Calculated properties

formula  space group  case  method  result
BaAl2TiO6  P21/c  at 2.5 GPa  PET-OMAD-S (machine-learned potential)  V/N 12.3 Å3/atom
tetragonal Co3Ni4  I4/mmm, tetragonal  -  r2SCAN-L  total magnetic moment per atom 1.08 μB per atom
trigonal Nb2SSeTe2  P3m1, trigonal  biaxially strained by +0.5% in the (0001) plane  r2SCAN+rVV10  relative change in the (0001) interplanar spacing -0.214 %
trigonal Fr4K2ICl5  P-3m1, trigonal  -  HSE06  V/N 43.6 Å3/atom
cubic KScHfTiO6  F-43m, cubic  -  GW (G0W0@PBE)  theoretical electronic band gap 2.37 eV
orthorhombic BaSrAg2PSb  Imm2, orthorhombic  -  LDA  density of states within about 0.4 eV of the Fermi energy 0.139 states/eV per atom
orthorhombic Ti5Ga  Cmmm, orthorhombic  -  SOGGA11  density of states within about 0.2 eV of the Fermi energy 1.380 states/eV per atom
trigonal NbMn8Co3  P3m1, trigonal  -  SevenNet-l3i5 (machine-learned potential)  elastic stiffness coefficient c44 51.86 GPa; Hill-averaged Poisson ratio 0.339; longitudinal acoustic velocity (polycrystalline average) 5.487 km/s; isotropic aggregate VS 2.705 km/s; ΘD (elastic) 398.4 K
orthorhombic Pd3Au4  Immm, orthorhombic  -  MACE-MPA-0 (machine-learned potential)  V/N 16.9 Å3/atom
L11 PtCu  -  biaxially strained by -1.6% in the (10-10) plane  PET-OMAD-S (machine-learned potential)  strain energy Es 7.565 meV per atom; average in-plane stress (tensile positive) -5.812 GPa
Si7C5Ge2  R3m  at 2 GPa  BEEF-vdW  density of states within about 0.4 eV of the Fermi energy 0.176 states/eV per atom
Pb2Cd2S3Te  P4mm  -  r2SCAN  formation energy from the elements -0.53 eV/atom
tetragonal Ba2PVN4  P4mm, tetragonal  -  WC  density of states within about 0.2 eV of the Fermi energy 0.252 states/eV per atom; spin polarization near the Fermi level 8.54 %; largest single-site spin moment (m_max) 0.551 μB
trigonal ordered In0.5Ga0.5N  P-3m1, trigonal  -  PBEsol  volumetric mass density 6.760 g/cc; mean NN distance 2.068 Å; unit cell dimension a 3.581 Å; lattice constant c 9.402 Å; ⟨d⟩ from the Ga site to its 5 NNs 2.120 Å
hexagonal La6CuPdAl6Si4  P-62m, hexagonal  -  PET-MAD-S 1.6 (machine-learned potential)  formation energy from the elements -0.66 eV/atom
rhombohedral GeSbTe3  R-3, rhombohedral  -  rev-vdW-DF2  V/N 32.4 Å3/atom